Calculated properties

formula & case & functional & remark & vibrational frequency below which modes carry 50% of the phonon heat flux [THz] & phonon mean free path (MFP) at which cumulative κ reaches 50% of the total [nm] \\
\hline
beta-carborundum & germanium at the silicon position, defect charge q = 0, n$_{def}$ = 1 × 10^20 cm^-3, T = 300 K, RTA solution & PBEsol (partly with r2SCAN force constants) + T-matrix and Boltzmann transport & the same calculation in r2SCAN missed its lab check; may not be converged in the phonon mesh & 3.1 & 790 \\